[r²SCAN+rVV10] cubic Co2MnGe (111)/rhombohedral Sb2TeSe2 (0001) interface (remark: this method failed a lab check: work of separation): work of separation = 2.43 J/m^2
[r²SCAN+rVV10] hexagonal SrCuAs (10-12)/cubic InP (110) interface: work of separation = 1.33 J/m^2, minimum interfacial distance = 2.43 Å, dipole potential step across the interface = -1.22 eV
[r²SCAN+rVV10] cubic Ta3Al2C (100)/trigonal Hf2N2S (01-11) interface (remark: this method failed a lab check: work of separation): work of separation = 2.31 J/m^2
[r²SCAN+rVV10] hexagonal Dy (10-10)/orthorhombic ZrGe2 (010) interface: work of separation = 3.40 J/m^2, minimum interfacial distance = 2.83 Å, contact potential difference V_CPD = -1.84 eV
[r²SCAN+rVV10] cubic MgAu (111)/trigonal CaI2 (0001) interface (remark: this method failed a lab check: work of separation): work of separation = 0.298 J/m^2
[r²SCAN+rVV10] Fm-3m BaO(100) on Fm-3m KCl(100): work of separation = 0.247 J/m^2, minimum interfacial distance = 3.27 Å, dipole potential step across the interface = 0.107 eV
[r²SCAN+rVV10] P6/mmm TaB2(10-11) on R-3m Sr2NI(10-14), fit 2 (remark: this method failed a lab check: work of separation): work of separation = 0.974 J/m^2
[r²SCAN+rVV10] Bi (0001) deposited on Ga-terminated 211 MAX-structured Ti2GaC (0001): work of separation = 0.850 J/m^2, work of adhesion Wad (at most 2γ_metal) = 0.622 J/m^2, contact angle = 0 °, interfacial spacing d = 2.40 Å